We ran rev-vdW-DF2 on the reaction TiBr4* → TiBr3* + Br* on Al-terminated γ-TiAl(110) precovered with 17.5 Al per nm² (1.37 nm² of surface per periodic cell) and found that its Ti-Br distance in the transition state (breaking bond) is 3.30 Å, its magnitude of the transition state's imaginary frequency (rigid slab) is 37 cm-1, its net Bader charge on the adsorbate in the transition state is -1.76 e and its zero-point correction to the forward barrier is -0.01 eV.